Simulation summary

With r2SCAN, we obtain for CaHfWO6 (P-31c) (at 300 K) an ω at 50% κph accumulation (100 nm grains) of 80 cm^-1 and an ω at 90% κph accumulation (100 nm grains) of 221 cm^-1.

Calculations on monoclinic Sr2PdSn2O8 (C2/m) (at 600 K) with r2SCAN yield an ω at 50% κph accumulation (100 nm grains) of 70 cm^-1 and an ω at 90% κph accumulation (100 nm grains) of 187 cm^-1.

With r2SCAN+rVV10, we obtain for CsScGeS3 (P21/m) (at 300 K) an ω at 50% κph accumulation (100 nm grains) of 60 cm^-1 and an ω at 90% κph accumulation (100 nm grains) of 203 cm^-1.

Calculations on rhombohedral Mg3In2S6 (R3) (at 600 K) with r2SCAN+rVV10 yield an ω at 50% κph accumulation (100 nm grains) of 45 cm^-1 and an ω at 90% κph accumulation (100 nm grains) of 154 cm^-1.

Calculations on rhombohedral Sr3RuO6 (R-3) (at 300 K) with r2SCAN yield an ω at 50% κph accumulation (100 nm grains) of 56 cm^-1 and an ω at 90% κph accumulation (100 nm grains) of 153 cm^-1.

With r2SCAN, we obtain for tetragonal Nb2Ir2GaSb (I-42d) (at 600 K) an ω at 50% κph accumulation (100 nm grains) of 83 cm^-1 and an ω at 90% κph accumulation (100 nm grains) of 162 cm^-1.

With r2SCAN, we obtain for cubic Co2MnS4 (Fd-3m) (at 300 K) an ω at 50% κph accumulation (100 nm grains) of 99 cm^-1 and an ω at 90% κph accumulation (100 nm grains) of 238 cm^-1.

With r2SCAN, we obtain for tetragonal YScOSe2 (P4/nmm) (at 300 K) an ω at 50% κph accumulation (100 nm grains) of 98 cm^-1 and an ω at 90% κph accumulation (100 nm grains) of 411 cm^-1.

With r2SCAN, we obtain for rhombohedral CaPd(BO3)2 (R-3) (at 300 K) an ω at 50% κph accumulation (100 nm grains) of 114 cm^-1 and an ω at 90% κph accumulation (100 nm grains) of 235 cm^-1.

Calculations on hexagonal Dy3BeCrS7 (P63) (at 600 K) with r2SCAN yield an ω at 50% κph accumulation (100 nm grains) of 45 cm^-1 and an ω at 90% κph accumulation (100 nm grains) of 181 cm^-1.

With r2SCAN, we obtain for KGa3 (I-4m2) (at 600 K) an ω at 50% κph accumulation (100 nm grains) of 37 cm^-1 and an ω at 90% κph accumulation (100 nm grains) of 92 cm^-1.

With r2SCAN, we obtain for beta-mercury tetraborate (at 600 K) an ω at 50% κph accumulation (100 nm grains) of 316 cm^-1 and an ω at 90% κph accumulation (100 nm grains) of 687 cm^-1.

Calculations on orthorhombic YMnAlO5 (Pbam) (at 300 K) with r2SCAN+U yield an ω at 50% κph accumulation (100 nm grains) of 116 cm^-1 and an ω at 90% κph accumulation (100 nm grains) of 317 cm^-1.

Calculations on cubic Ba2ScRuO6 (Fm-3m) (at 600 K) with r2SCAN yield an ω at 50% κph accumulation (100 nm grains) of 91 cm^-1 and an ω at 90% κph accumulation (100 nm grains) of 304 cm^-1.

Calculations on monoclinic BaSrHfZrO6 (P21) (at 300 K) with r2SCAN yield an ω at 50% κph accumulation (100 nm grains) of 129 cm^-1 and an ω at 90% κph accumulation (100 nm grains) of 352 cm^-1.

Calculations on Na2Mg2P3O9N (P213) (at 300 K) with r2SCAN yield an ω at 50% κph accumulation (100 nm grains) of 56 cm^-1 and an ω at 90% κph accumulation (100 nm grains) of 159 cm^-1.

With r2SCAN+rVV10, we obtain for Cs6K3GaSb4 (P63/mmc) (at 300 K) an ω at 50% κph accumulation (100 nm grains) of 26 cm^-1 and an ω at 90% κph accumulation (100 nm grains) of 72 cm^-1.

With r2SCAN+rVV10, we obtain for BeTe (R-3m) (at 300 K) an ω at 50% κph accumulation (100 nm grains) of 72 cm^-1 and an ω at 90% κph accumulation (100 nm grains) of 110 cm^-1.

With r2SCAN, we obtain for RuTe2 (Pa-3) (at 600 K) an ω at 50% κph accumulation (100 nm grains) of 91 cm^-1 and an ω at 90% κph accumulation (100 nm grains) of 167 cm^-1.

Calculations on monoclinic CuAl5Te8 (C2) (at 300 K) with r2SCAN+rVV10 yield an ω at 50% κph accumulation (100 nm grains) of 43 cm^-1 and an ω at 90% κph accumulation (100 nm grains) of 87 cm^-1.

Calculations on hexagonal BaZnOTe (P63mc) (at 300 K) with r2SCAN+rVV10 yield an ω at 50% κph accumulation (100 nm grains) of 56 cm^-1 and an ω at 90% κph accumulation (100 nm grains) of 113 cm^-1.

Calculations on orthorhombic Ga5As3S3 (Pmm2) (at 600 K) with r2SCAN yield an ω at 50% κph accumulation (100 nm grains) of 63 cm^-1 and an ω at 90% κph accumulation (100 nm grains) of 118 cm^-1.

Calculations on tetragonal CdIn2GeN4 (I-42m) (at 600 K) with r2SCAN yield an ω at 50% κph accumulation (100 nm grains) of 79 cm^-1 and an ω at 90% κph accumulation (100 nm grains) of 166 cm^-1.

With r2SCAN, we obtain for LaMg2VN4 (Pmn21) (at 300 K) an ω at 50% κph accumulation (100 nm grains) of 73 cm^-1 and an ω at 90% κph accumulation (100 nm grains) of 281 cm^-1.

Calculations on monoclinic CrPSe2S2 (C2/m) (at 600 K) with r2SCAN+rVV10 yield an ω at 50% κph accumulation (100 nm grains) of 48 cm^-1 and an ω at 90% κph accumulation (100 nm grains) of 112 cm^-1.

Calculations on normal spinel magnesium orthostannate (at 300 K) with r2SCAN yield an ω at 50% κph accumulation (100 nm grains) of 117 cm^-1 and an ω at 90% κph accumulation (100 nm grains) of 312 cm^-1.

Calculations on tetragonal Cu2BeSnSe4 (I-4) (at 600 K) with r2SCAN yield an ω at 50% κph accumulation (100 nm grains) of 44 cm^-1 and an ω at 90% κph accumulation (100 nm grains) of 75 cm^-1.

Calculations on Cs3TaSe4 (Pnma) (at 300 K) with r2SCAN+rVV10 yield an ω at 50% κph accumulation (100 nm grains) of 22 cm^-1 and an ω at 90% κph accumulation (100 nm grains) of 66 cm^-1.

Calculations on orthorhombic Gd7LuO12 (I212121) (at 600 K) with r2SCAN yield an ω at 50% κph accumulation (100 nm grains) of 56 cm^-1 and an ω at 90% κph accumulation (100 nm grains) of 131 cm^-1.

Calculations on trigonal MgCoTeO6 (P-31c) (at 600 K) with r2SCAN+U yield an ω at 50% κph accumulation (100 nm grains) of 101 cm^-1 and an ω at 90% κph accumulation (100 nm grains) of 271 cm^-1.

With r2SCAN, we obtain for trigonal BaSrV4N8 (P-31m) (at 600 K) an ω at 50% κph accumulation (100 nm grains) of 77 cm^-1 and an ω at 90% κph accumulation (100 nm grains) of 601 cm^-1.

Calculations on Sr2MnN3 (P-1) (at 300 K) with r2SCAN yield an ω at 50% κph accumulation (100 nm grains) of 72 cm^-1 and an ω at 90% κph accumulation (100 nm grains) of 187 cm^-1.